r²SCAN predicts that Ba2MgAg2 (C2/m) has a plasma frequency ωp of 2.62 eV, a root-mean-square Fermi velocity of 3.77 ×10⁵ m/s, a ρλ of 28.9 ×10⁻¹⁶ Ω m², a minimum plasma frequency of 2.30 eV, a max. plasma freq. of 2.91 eV and a ρλ product along the best axis of 24.4 ×10⁻¹⁶ Ω m². r²SCAN gives BaRh2Zn (R-3m) (remark: metallic, and in good metals electrons carry most of the heat) an electronic contribution to the thermal conductivity at 300 K (Wiedemann–Franz law) of 15 W m⁻¹ K⁻¹, a B/G of 2.71, a longitudinal wave speed cL of 4.04 km/s, a vt of 2.01 km/s, an average speed of sound of 2.26 km/s, a Debye temperature of 234 K and a κL,min of 0.55 W m⁻¹ K⁻¹. r2SCAN+U gives CsNpO2(CO3) (P63/mmc) a formation energy from the elements of -2.56 eV per atom. r²SCAN predicts that MgCuZn4 (Pmma) has a reflectivity (450 nm) of 76 %, a reflectivity (550 nm) of 72 %, a reflectivity (633 nm) of 70 % and a reflectivity (650 nm) of 69 %. r2SCAN+U shifted to the HSE06 gap predicts that Mn3O4F2 (Cm) has a long-wavelength refractive index of 2.33, a high-frequency dielectric constant of 5.45, a n at 589 nm of 2.69, a long-wavelength birefringence of 0.200, a birefringence (λ = 589 nm) of 0.312 and a photon energy at which the direct absorption coefficient reaches 1 μm⁻¹ of 2.33 eV. r²SCAN predicts that MgIr4Zn2Ge (P4/mmm) has a CIELAB lightness of 73, a CIELAB a* (+ red, − green) of 0.00, a CIELAB b* of -2 and a C* (CIELAB color) of 2. r²SCAN predicts that Ta10Ga6C (P-31m) has a plasma frequency ωp of 3.15 eV, a root-mean-square Fermi velocity of 3.34 ×10⁵ m/s, a ρλ of 19.3 ×10⁻¹⁶ Ω m², a minimum plasma frequency of 2.10 eV, a max. plasma freq. of 4.58 eV and a ρλ product along the best axis of 9.84 ×10⁻¹⁶ Ω m². r²SCAN gives Y3GaC (Imma) an yttrium 4d occupation number per atom of 1.9, a gallium 4s occupation number per atom of 1.2, a mean energy of the filled gallium 4s states measured from the Fermi level of -5.87 eV, a gallium 4p occupation number per atom of 2.7, a mean energy of the filled gallium 4p states measured from the Fermi level of -1.26 eV and a carbon 2p occupation number per atom of 3.4. r2SCAN+U+rVV10 predicts that CaInVCl6 (P312) has an average Bader volume per Ca atom of 13.2 Å3, an average Bader volume per In atom of 30.8 Å3, an average Bader volume per V atom of 9.4 Å3 and an average Bader volume per Cl atom of 32.7 Å3. r2SCAN+rVV10 gives MnHfSe4 (P2/m) a Mn-site Vzz of 1.59 ×10²¹ V/m², an EFG asymmetry parameter η at the Mn site of 0.48, a Mn NQCC (absolute value) of 12.7 MHz, a Mn NQR frequency ν_NQR (highest line) of 3.65 MHz, a Hf-site Vzz of -4.20 ×10²¹ V/m² and an EFG asymmetry parameter η at the Hf site of 0.90. r²SCAN gives Sc2RhPd (Fm-3m) a density of states at the Fermi energy of 0.53 per eV per atom. r2SCAN+rVV10 predicts that Ca5Sb4 (Cmce) has a bulk modulus B of 42 GPa.